DFT results

Compound; Space group; System; Theory; Result
tantalum tungsten carbide Ta₂WC₃; Immm; (001) face; r2SCAN; work function 3.92 eV
(010)-oriented LiBe₂BO₄ surface; Pnma; -; r2SCAN; ionization energy 6.22 eV
NaLaTa2O7; Cmc21; -; HSE06; calculated band gap 4.34 eV
CaYSiBO6; Cm; -; HSE06; calculated band gap 6.38 eV
nickel indium nitride Ni₃InN; Cmcm; -; r2SCAN; "shear modulus 59 GPa; Young's modulus 156 GPa"
Na3CuNb4O12; R-3; -; HSE06; calculated band gap 2.62 eV
CaGd₂Al₄SiO₁₂; I4₁/acd; -; PBEsol ΔSCF; Stokes shift of Ce³⁺ 0.26 eV
strontium mercury zirconium oxide Sr₂₃HgZr₄O₃₂; Amm2; -; PBE0; calculated band gap 5.05 eV